Simulation summary

Calculations on a Be atom occupying an Al lattice site in ordered AlSb0.125As0.875 (F-43m) (ordered alloy, 16e site, first shell of 3 As and 1 Sb atoms, mean neighbour distance 2.49 Å) with DFT-HSE06 yield a shortest Be–As bond length, q = 0 of 2.28 Å, an off-centre displacement of the Be atom at charge 0 of 0.09 Å, a shortest Be–As bond length, q = -1 of 2.30 Å and an off-centre displacement of the Be atom at charge -1 of 0.02 Å.